| crystal | symmetry | case | method | remark | smallest-magnitude principal value of the ²⁷Al hyperfine tensor [MHz] | aluminum-27 A-tensor principal value ranked second by magnitude [MHz] | largest-magnitude principal component of A(²⁷Al) [MHz] |
|---|---|---|---|---|---|---|---|
| wurtzite aluminium nitride | - | N-on-Al antisite defect, charge -2, spin 1, about Cs symmetry, nucleus: Al with 4 N at 1.88 to 1.90 Å, 5.41 Å from the atom with the most spin, mean of 2 alike | HSE06 | rough, as it's sensitive to the k-mesh; the isotropic part lacks core polarization | 2.96 | 3.17 | 3.70 |
| alpha-aluminum(III) oxide | - | pair made of F replacing O and an interstitial H atom, charge -1, spin 1/2, about C1 symmetry, nucleus: Al with 1 F at 1.82 Å and 5 O at 1.91 to 2.06 Å, 2.66 Å from the atom with the most spin | HSE06 | this charge is never the stable one; the isotropic part lacks core polarization | 405 | 406 | 454 |
| rutile titanium(IV) oxide | - | pair made of Al replacing Ti and an O vacancy, charge 0, spin 1/2, about C1 symmetry, nucleus: Al with 5 O at 1.76 to 1.95 Å, part of the defect, 2.87 Å from the atom with the most spin | HSE06 | the isotropic part lacks core polarization | 21.8 | 22.1 | 23.7 |
| indium gallium zinc oxide | P2/m, monoclinic | pair made of Al replacing Ga and N replacing O, Ga and Zn ordered in rows, charge +2, spin 1/2, on the O site with 2 Ga and 2 Zn at a mean 1.99 Å, about Cs symmetry, nucleus: Al with 4 O at 1.76 to 2.04 Å and 1 N at 1.85 Å, part of the defect, 1.85 Å from the atom with the most spin | HSE06 | the isotropic part lacks core polarization | -13.2 | -15.1 | -16.6 |